{"compound": "Tl3YP2O8", "space_group": "No. 164", "method": "r²SCAN", "energy separation between the two highest valence bands [eV]": 0.00}
{"compound": "Ga3RhSr", "space_group": "No. 107", "method": "r²SCAN", "hyperbolic window width [eV]": 0.00, "mean ε2 over 800–2500 nm (interband only, no Drude term)": 43}
{"compound": "EuLi2GeSeS3", "space_group": "No. 8", "method": "r²SCAN", "nearest-neighbour Ge–S distance [Å]": 2.22, "nearest-neighbour Ge–Se distance [Å]": 2.35, "nearest-neighbour Li–S distance [Å]": 2.43, "nearest-neighbour Eu–S distance [Å]": 3.08}
{"compound": "WPrBa2O6", "space_group": "No. 12", "method": "r2SCAN+U", "effective mass of conduction electrons along a direction inclined 3° to the reciprocal lattice vector a* [m0]": 0.54, "electron effective mass me* at 3° from c [m0]": 1.1, "me* along b [m0]": 1.1}
{"compound": "Ru4ScY", "space_group": "No. 216", "method": "r²SCAN", "11 component of the elastic stiffness tensor in Voigt notation [GPa]": 198, "12 component of the elastic stiffness tensor in Voigt notation [GPa]": 172, "44 component of the elastic stiffness tensor in Voigt notation [GPa]": 54.3}
{"compound": "Zn4Au3La", "space_group": "No. 123", "method": "r²SCAN", "unscreened free-electron (Drude) plasma energy [eV]": 5.61, "minimum Drude plasma frequency over polarization directions [eV]": 4.65, "lowest plasmon frequency [eV]": 11.09, "negative of the ratio of the real to the imaginary part of the permittivity at 633 nm": 1.1, "solar-weighted absorptance of an optically thick sample [%]": 26, "visible light transmittance of a 10 nm film [%]": 32}
{"compound": "CoPt2O6", "space_group": "P-31m", "method": "r2SCAN+U", "electronic density of states at the Fermi level N(EF) [per eV per atom]": 0.19}
{"compound": "BaGeOF4", "space_group": "No. 57", "method": "r²SCAN", "average Bader volume of Ba [Å^3]": 23.0, "average Bader volume of Ge [Å^3]": 5.7, "average Bader volume of O [Å^3]": 12.9, "average Bader volume of F [Å^3]": 13.2}
{"compound": "PdNb4", "space_group": "No. 12", "method": "r²SCAN", "computed E_gap [eV]": 0.00}
{"compound": "CsPuAs2O8", "space_group": "No. 147", "method": "r2SCAN+U", "nearest-neighbour As–O distance [Å]": 1.63, "nearest-neighbour Pu–O distance [Å]": 2.14, "nearest-neighbour Cs–O distance [Å]": 3.24}
{"compound": "Ca3Zn4Ga4", "space_group": "Immm", "method": "r²SCAN", "cell volume per atom [Å^3/atom]": 20.4}
{"compound": "ZrTl2Br5F", "space_group": "No. 107", "method": "r2SCAN+rVV10", "cell volume per atom [Å^3/atom]": 30.1}
{"compound": "Lu2Ba3O5Se", "space_group": "No. 123", "method": "r2SCAN + spin-orbit coupling", "energy separation of the spin-split valence bands [meV]": 0.00, "k-linear spin-splitting coefficient of the valence band [eV Å]": 0.00, "SOC-induced conduction-band spin splitting [meV]": 0.00, "conduction-band spin-splitting coefficient α [eV Å]": 0.00}
{"compound": "GaPd6Sc", "space_group": "No. 65", "method": "r²SCAN", "volume-specific absorption cross-section σ_abs/V of a small sphere in H₂O (400–700 nm) [μm²/μm³]": 12, "volume-specific absorption cross-section σ_abs/V of a small sphere in H₂O (700–1350 nm) [μm²/μm³]": 4.3}
{"compound": "Ni2YCe2Si2", "space_group": "No. 166", "method": "r²SCAN", "unscreened free-electron (Drude) plasma energy [eV]": 2.09, "minimum Drude plasma frequency over polarization directions [eV]": 2.02, "lowest plasmon frequency [eV]": 14.52, "negative of the ratio of the real to the imaginary part of the permittivity at 633 nm": 0.10, "solar-weighted absorptance of an optically thick sample [%]": 42, "visible light transmittance of a 10 nm film [%]": 23}
{"compound": "SnGaEu", "space_group": "No. 194", "method": "r²SCAN", "D(EF) with spin-orbit interaction [per eV per atom]": 0.34}